Simulation summary

Task: estimate the HSE06 hybrid DFT result for Pb2CrWO6 in Fm-3m (+0.8% uniaxial strain along [110]).
Answer: computed band gap E_g 0.00 eV

Task: estimate the PET-OMat-S (machine-learned potential) result for RuCo₄Cu₃ in Cm.
Answer: bulk modulus 170 GPa

Q: What does PBE0 give for TaLi₇O₆ in R3?
A: The computed direct band gap is 7.085 eV.

Task: estimate the HISS result for RuYPO in P4/nmm.
Answer: computed band gap E_g 0.00 eV

Q: What does DFT (PBEsol) give for ScAgS₂ in P3m1?
A: The mean atomic volume is 20.1 Å³ per atom.

Task: estimate the r2SCAN meta-GGA result for NbHf₄C₃N₂ in R3̄m.
Answer: calculated density 12.22 g cm⁻³, average distance from each atom to its closest neighbor 2.265 Å, lattice parameter a 3.225 Å, unit-cell parameter c 39.42 Å and avg. NN distance at the Hf site (6 neighbors) 2.280 Å

Task: estimate the DFT (PBEsol) result for Ga₄Ru₅Mn in P4/mmm.
Answer: electronic DOS in a window of about ±0.2 eV centered on the Fermi energy 0.732 states/eV per atom, spin polarisation near the Fermi level 16.15 %, Hill-averaged shear modulus G_H 110.1 GPa, Hill Young's modulus E_H 285.6 GPa, elastic constant C11 341.9 GPa and elastic constant C12 180.8 GPa

Task: estimate the optB88-vdW result for Cu₃ScO₆ in Cmmm (uniaxial strain ∥ [010]: -1.5%).
Answer: computed band gap E_g 0.00 eV

Q: What does DFT (PBEsol) give for K3Ag2AuAs2 in C2/m (+2.4% biaxial strain in the (001) plane)?
A: The mean atomic volume is 27.6 Å³ per atom.

Task: estimate the SCAN result for Ni₂Mg₂Si₃ in C2/m.
Answer: electronic DOS in a window of about ±0.2 eV centered on the Fermi energy 0.282 states/eV per atom

Q: What does r2SCAN+rVV10 give for PbLa₂I₂ in R3̄m (biaxially strained by +0.5% in the (001) plane) (remark: doubtful)?
A: The electron effective mass m* is 0.38 mₑ.

Q: What does TASK give for GaAlP₂Te₄Se₄ in P1 (remark: doubtful)?
A: The harmonic average of the effective mass of holes over crystal directions is 0.801 mₑ.